{"compound": "In2Te3 (diindium tritelluride)", "space_group": "Imm2, No. 44", "method": "r2SCAN+SOC", "valence spin splitting [meV]": 7, "valence spin splitting coefficient α [eV Å]": 0.42, "conduction spin splitting [meV]": 10, "conduction spin splitting coefficient α [eV Å]": 0.50}
{"compound": "BaTeF6", "space_group": "Fdd2, No. 43", "method": "r2SCAN+SOC", "valence spin splitting [meV]": 8, "conduction spin splitting [meV]": 180, "conduction spin splitting coefficient α [eV Å]": 0.53}
{"compound": "ZnLi2Na2TeO6", "space_group": "C2, No. 5", "method": "r2SCAN+SOC", "valence spin splitting [meV]": 0.00, "conduction spin splitting [meV]": 0.00}
{"compound": "Cd2Sb2O7", "space_group": "Imma", "method": "r2SCAN+SOC", "valence spin splitting [meV]": 0.00, "valence spin splitting coefficient α [eV Å]": 0.00, "conduction spin splitting [meV]": 0.00, "conduction spin splitting coefficient α [eV Å]": 0.00}
{"compound": "NaGa(SeO4)2", "space_group": "C2/m", "method": "r2SCAN+SOC", "valence spin splitting [meV]": 0.00, "valence spin splitting coefficient α [eV Å]": 0.00, "conduction spin splitting [meV]": 0.00, "conduction spin splitting coefficient α [eV Å]": 0.00}
{"compound": "NaLiGe2Br6", "space_group": "C2/c", "method": "r2SCAN+SOC", "valence spin splitting [meV]": 0.00, "valence spin splitting coefficient α [eV Å]": 0.00, "conduction spin splitting [meV]": 0.00, "conduction spin splitting coefficient α [eV Å]": 0.00}
{"compound": "CdK2RbF5", "space_group": "Immm, No. 71", "method": "r2SCAN+SOC", "valence spin splitting [meV]": 0.00, "valence spin splitting coefficient α [eV Å]": 0.00, "conduction spin splitting [meV]": 0.00, "conduction spin splitting coefficient α [eV Å]": 0.00}
{"compound": "C13H15Cl2NO", "space_group": "P21, No. 4", "method": "r2SCAN+SOC", "valence spin splitting [meV]": 0.00, "conduction spin splitting [meV]": 0.00}
{"compound": "NbLiBr6", "space_group": "R-3, No. 148", "method": "r2SCAN+SOC", "valence spin splitting [meV]": 0.00, "valence spin splitting coefficient α [eV Å]": 0.00, "conduction spin splitting [meV]": 0.00, "conduction spin splitting coefficient α [eV Å]": 0.00}
{"compound": "stibioclaudetite (SbAsO3)", "space_group": "P21/c", "method": "r2SCAN+SOC", "valence spin splitting [meV]": 0.00, "valence spin splitting coefficient α [eV Å]": 0.00, "conduction spin splitting [meV]": 0.00, "conduction spin splitting coefficient α [eV Å]": 0.00}
{"compound": "TaY2NaO6", "space_group": "R3, No. 146", "method": "r2SCAN+SOC", "valence spin splitting [meV]": 17, "conduction spin splitting [meV]": 65}
{"compound": "LiKRb2Te2", "space_group": "Ibam, No. 72", "method": "r2SCAN+SOC", "valence spin splitting [meV]": 0.00, "valence spin splitting coefficient α [eV Å]": 0.00, "conduction spin splitting [meV]": 0.00, "conduction spin splitting coefficient α [eV Å]": 0.00}
{"compound": "TaTl3Se2S2", "space_group": "Fmm2, No. 42", "method": "r2SCAN+SOC", "valence spin splitting [meV]": 13, "valence spin splitting coefficient α [eV Å]": 0.39, "conduction spin splitting [meV]": 45, "conduction spin splitting coefficient α [eV Å]": 0.46}
{"compound": "Cs3Ca2PaO6", "space_group": "C2/m", "method": "r2SCAN+SOC", "valence spin splitting [meV]": 0.00, "valence spin splitting coefficient α [eV Å]": 0.00, "conduction spin splitting [meV]": 0.00, "conduction spin splitting coefficient α [eV Å]": 0.00}
{"compound": "YRbFr2Cl6", "space_group": "Fm-3m, No. 225", "method": "r2SCAN+SOC", "valence spin splitting [meV]": 0.00, "valence spin splitting coefficient α [eV Å]": 0.00, "conduction spin splitting [meV]": 0.00, "conduction spin splitting coefficient α [eV Å]": 0.00}
{"compound": "C10H13NO3", "space_group": "P-1, No. 2", "method": "r2SCAN+SOC", "valence spin splitting [meV]": 0.00, "valence spin splitting coefficient α [eV Å]": 0.00, "conduction spin splitting [meV]": 0.00, "conduction spin splitting coefficient α [eV Å]": 0.00}
{"compound": "KRb2F3", "space_group": "Immm, No. 71", "method": "r2SCAN+SOC", "valence spin splitting [meV]": 0.00, "valence spin splitting coefficient α [eV Å]": 0.00, "conduction spin splitting [meV]": 0.00, "conduction spin splitting coefficient α [eV Å]": 0.00}
{"compound": "SnMgP2O7", "space_group": "P21/c, No. 14", "method": "r2SCAN+SOC", "valence spin splitting [meV]": 0.00, "valence spin splitting coefficient α [eV Å]": 0.00, "conduction spin splitting [meV]": 0.00, "conduction spin splitting coefficient α [eV Å]": 0.00}
{"compound": "TaTlS3", "space_group": "Pnma, No. 62", "method": "r2SCAN+SOC", "valence spin splitting [meV]": 0.00, "valence spin splitting coefficient α [eV Å]": 0.00, "conduction spin splitting [meV]": 0.00, "conduction spin splitting coefficient α [eV Å]": 0.00}
{"compound": "TlFrO", "space_group": "C2/m, No. 12", "method": "r2SCAN+SOC", "valence spin splitting [meV]": 0.00, "valence spin splitting coefficient α [eV Å]": 0.00, "conduction spin splitting [meV]": 0.00, "conduction spin splitting coefficient α [eV Å]": 0.00}
{"compound": "SnTl2Cl4F2", "space_group": "C2/m, No. 12", "method": "r2SCAN+SOC", "valence spin splitting [meV]": 0.00, "valence spin splitting coefficient α [eV Å]": 0.00, "conduction spin splitting [meV]": 0.00, "conduction spin splitting coefficient α [eV Å]": 0.00}
{"compound": "LuSc3B4O12", "space_group": "P-1, No. 2", "method": "r2SCAN+SOC", "valence spin splitting [meV]": 0.00, "valence spin splitting coefficient α [eV Å]": 0.00, "conduction spin splitting [meV]": 0.00, "conduction spin splitting coefficient α [eV Å]": 0.00}
{"compound": "K3RbH4", "space_group": "Pm-3m, No. 221", "method": "r2SCAN+SOC", "valence spin splitting [meV]": 0.00, "valence spin splitting coefficient α [eV Å]": 0.00, "conduction split off energy [eV]": 0.002, "conduction spin splitting [meV]": 0.00, "conduction spin splitting coefficient α [eV Å]": 0.00}
{"compound": "Na2YScS4", "space_group": "P2/m", "method": "r2SCAN+SOC", "valence spin splitting [meV]": 0.00, "valence spin splitting coefficient α [eV Å]": 0.00, "conduction spin splitting [meV]": 0.00, "conduction spin splitting coefficient α [eV Å]": 0.00}
{"compound": "Ge3Te2Se", "space_group": "Pmmn, No. 59", "method": "r2SCAN+SOC", "valence spin splitting [meV]": 0.00, "valence spin splitting coefficient α [eV Å]": 0.00, "conduction spin splitting [meV]": 0.00, "conduction spin splitting coefficient α [eV Å]": 0.00}
{"compound": "BeAlSiO4(OH)", "space_group": "P21/c", "method": "r2SCAN+SOC", "valence spin splitting [meV]": 0.00, "valence spin splitting coefficient α [eV Å]": 0.00, "conduction spin splitting [meV]": 0.00, "conduction spin splitting coefficient α [eV Å]": 0.00}
{"compound": "BaHfF6", "space_group": "Cmme", "method": "r2SCAN+SOC", "valence spin splitting [meV]": 0.00, "valence spin splitting coefficient α [eV Å]": 0.00, "conduction spin splitting [meV]": 0.00, "conduction spin splitting coefficient α [eV Å]": 0.00}
{"compound": "Cs6HCl2F3", "space_group": "C2/m, No. 12", "method": "r2SCAN+SOC", "valence spin splitting [meV]": 0.00, "valence spin splitting coefficient α [eV Å]": 0.00, "conduction spin splitting [meV]": 0.00, "conduction spin splitting coefficient α [eV Å]": 0.00}
{"compound": "La2SiCl2", "space_group": "R-3m, No. 166", "method": "r2SCAN+SOC", "valence spin splitting [meV]": 0.00, "valence spin splitting coefficient α [eV Å]": 0.00, "conduction spin splitting [meV]": 0.00, "conduction spin splitting coefficient α [eV Å]": 0.00}
{"compound": "RbTlSe2O8", "space_group": "R-3, No. 148", "method": "r2SCAN+SOC", "valence spin splitting [meV]": 0.00, "valence spin splitting coefficient α [eV Å]": 0.00, "conduction spin splitting [meV]": 0.00, "conduction spin splitting coefficient α [eV Å]": 0.00}
{"compound": "AuGaS2", "space_group": "I-42d", "method": "r2SCAN+SOC", "valence spin splitting [meV]": 24, "valence spin splitting coefficient α [eV Å]": 0.42, "conduction spin splitting [meV]": 0.00, "conduction spin splitting coefficient α [eV Å]": 0.39}
{"compound": "KCuCdS2", "space_group": "P2/c", "method": "r2SCAN+SOC", "valence spin splitting [meV]": 0.00, "valence spin splitting coefficient α [eV Å]": 0.00, "conduction spin splitting [meV]": 0.00, "conduction spin splitting coefficient α [eV Å]": 0.00}